Calculated properties

Compound, Symmetry, Case, Method, Result
InGa6As7, No. 160, at p = 2 GPa, DFT (PBEsol), lattice parameter a 4.008 Å; c-axis lattice parameter 68.86 Å; volumetric mass density 5.501 g cm⁻³; average nearest-neighbour interatomic distance 2.438 Å; shortest center-to-vertex distance in the In coordination polyhedron 2.537 Å; d_max from In to its first coordination shell 2.600 Å
ordered Sc0.4In0.4Al0.2N, No. 160, -2.25% axial strain along [0001] at fixed cross-section, DFT (PBEsol), hole conductivity effective mass (directional harmonic mean) 0.611 m_0; ΔE vs. the undeformed cell 7.764 meV/atom; uniaxial stress (tension positive) -9.680 GPa
VBC, No. 187, -, DFT (PBEsol), density of states N(E) averaged over approximately EF ± 0.2 eV 0.659 states/eV per atom; mean Fermi speed 4.269 10⁵ m/s
ordered Mg0.5Cd0.5S, No. 160, (0001) plane strained biaxially by -2%, DFT (PBEsol), hole conductivity effective mass (directional harmonic mean) 0.454 m_0; ΔE vs. the undeformed cell 6.354 meV/atom; half-trace of the in-plane stress tensor (compression negative) -2.065 GPa
Zn4TeO7, F-43m, -, DFT (LDA), lattice parameter a 8.495 Å; volumetric mass density 5.430 g cm⁻³; average nearest-neighbour interatomic distance 1.904 Å
Y2Se3, No. 166, constrained to the La2Se3 lattice, PBE+D3(BJ), average nearest-neighbour interatomic distance 2.872 Å; mean Y-site bond distance (CN = 6) 2.963 Å
ordered Sn0.5Si0.5O2, No. 4, under uniaxial strain of +1.5% in the [001] direction, DFT (PBE), theoretical smallest valence-to-conduction band gap at the same k-point 2.978 eV
ordered WS1.5Te0.5, No. 44, -, PBE+D3(BJ), hole conductivity effective mass (directional harmonic mean) 1.507 m_0